crystal  space group  functional  N(E) within ~0.4 eV of E_F [states/eV per atom]
rhombohedral scandium hafnium nitride ScHf₄N₅  R-3m  r²SCAN  0.257